r²SCAN run on Li4NpO5 (I4/m) finished: ab-plane effective electron mass = 20 mₑ, m_e*[001] = 2.1 mₑ
r²SCAN run on La3GdZr4O14 (R-3m) finished: ab-plane effective electron mass = 4.0 mₑ, m_e*[001] = 4.5 mₑ
r2SCAN+rVV10 run on K3NdTb2S6 (C2/m) finished: electron m* (∥ b) = 0.50 mₑ, electron effective mass along a = 0.50 mₑ, out-of-plane (⊥ ab) electron effective mass m* = 0.72 mₑ
r2SCAN+rVV10 run on C10H18CoN2O8 (P2_1/c) finished: m_e*[001] = 3.2 mₑ, effective electron mass along a* = 47 mₑ